A H interstitial defect in Ruddlesden-Popper barium orthostannate (I4/mmm) (Δμ at the growth limit of lowest defect ΔHf) was studied in r2SCAN with HSE06 band edges, where its formation energy with Fermi level in mid gap equals 0.52 eV.

ML ZrS₂ supported on 1T-TaSe₂ was studied in r2SCAN+rVV10, where its change of vacuum level on adding the sheet equals 0.314 eV.

Within r2SCAN+SOC, hexagonal chromium gallium carbide (P6₃/mmc) is found to have a magnetic anisotropy constant of -0.46 MJ/m³ and a magnetic anisotropy energy of -0.068 meV per magnetic atom.

Mg-site Fe in trigonal SrMg₂N₂ (P3̄m1) (Δμ at the growth limit of lowest defect ΔHf) was studied in r2SCAN with HSE06 band edges, where its formation energy with Fermi level at valence band top (charge +4) equals -1.32 eV, its formation energy with Fermi level at valence band top (charge +3) equals -1.13 eV, its formation energy with Fermi level at valence band top (charge +2) equals -0.90 eV and its formation energy with Fermi level at valence band top (charge +1) equals -0.47 eV.

Within r2SCAN+rVV10, tetragonal SrAl₂Te₄ (I422) is found to have a rms displacement along one axis at 0 K (Sr) of 0.051 Å, a rms displacement along one axis at 0 K (Al) of 0.055 Å and a rms displacement along one axis at 0 K (Te) of 0.042 Å.

Nb3Mn2Fe (P4/mmm) was studied in r2SCAN+SOC, where its orbital moments (spins along a, Fe) equals 0.034 μB.

monoclinic La₃ScMg (C2/m) was studied in r²SCAN, where its mean Bader charge (La) equals 0.07 e, its mean Bader charge (Sc) equals 0.25 e and its mean Bader charge (Mg) equals -0.46 e.

Within r2SCAN+rVV10 with HSE06 band edges, Pca21 CoAsS(010) on P-4m2 AlGaAs2(001) [zincblende (100)] (remark: this method missed its lab check) is found to have a valence offset (film less substrate) of -0.50 eV and a conduction offset (film less substrate) of -0.51 eV.

Within r²SCAN, tetragonal YCdCr₂O₈ (I4̄m2) is found to have a spin wave stiffness of 278 meV Å² and an exchange stiffness of 0.71 pJ/m.

Within r2SCAN+SOC, orthorhombic ZnSnP₁₄ (Pnma) (remark: The undoped crystal's own electrons and holes change the coefficient by 10 μV/K or more up to 10¹⁸ per cm³ at 900 K, and the second set's often at heavier doping and lower temperature too. Those values hang on the gap, and on giving electrons and holes the same relaxation time. r2SCAN usually makes a gap too narrow. In the DFT code and without spin-orbit coupling, HSE06 gives these bands a gap of 1.88 eV) is found to have a undoped conductivity over relaxation time (a, 600 K) of 5.1e-06 ×10¹⁸ per Ω m s, a undoped conductivity over relaxation time (b, 600 K) of 1.9e-05 ×10¹⁸ per Ω m s and a undoped conductivity over relaxation time (c, 600 K) of 8.3e-06 ×10¹⁸ per Ω m s.

Within r2SCAN+rVV10, monoclinic Ba₆Pd₂Au (C2/m) is found to have a quadrupole coupling size (Au) of 43.8 MHz and a highest NQR line (Au) of 25.0 MHz.

Within r2SCAN+SOC, orthorhombic Ni₂Rh (Cmcm) is found to have an orbital moments (spins along a, Rh) of 0.068 μB and an orbital moments (spins along b, Rh) of 0.066 μB.